Calculated properties

[r2SCAN+rVV10] bare β-Ga2O3(010), surface Ga atom (bonded to 3 O, and to Cl of the adsorbate; 0.2 Å below the adsorbate-free surface's top heavy atom) beside intact adsorbed SiMe3Cl, coverage 0.73 per nm² (remark: the surface is metastable, as it has a lower form; at best metastable, as a reacted form is lower): smallest bonded Ga–O distance = 1.76 Å, length of the longest gallium–oxygen bond = 1.84 Å, r(Ga_surf–Cl_ads) = 2.43 Å